DFT results

| Formula | Symmetry | System | Method | Remark | Result |
|---|---|---|---|---|---|
| Fe2MnGe | P4/mmm, No. 123 | (110) facet | r2SCAN meta-GGA | - | surface energy 1.97 J m⁻² |
| MnGaB | Pmmn, No. 59 | - | r2SCAN meta-GGA | the magnetic order is undecided | maximum on-site magnetic moment 2.42 μB; net magnetization 0.72 T; abs((N_↑ − N_↓)/(N_↑ + N_↓)) at EF 1 %; energy of the lowest non-ferromagnetic order relative to the ferromagnetic state 0.0 meV per magnetic atom |
| Ca3CuFe2O7 | Pmc2_1, No. 26 | - | r2SCAN+U | - | elastic shear modulus 55 GPa; Young's modulus 144 GPa |
| NaCdInSb2 | P2/m, No. 10 | (11-1) facet | r2SCAN+rVV10 | - | surface energy 0.38 J m⁻² |